First-principles data

[B3LYP-D4/C-PCM with 12 explicit outer waters] water-solvated [AsCl(OH)2] complex, trigonal-pyramidal coordination, total spin 0: mean distance from arsenic to the coordinated chlorine atoms = 2.322 angstrom, mean As–OH bond distance = 1.783 angstrom, number of hydrogen bonds donated to outer-sphere water molecules = 2, number of hydrogen bonds donated to the solute by outer-shell water molecules = 4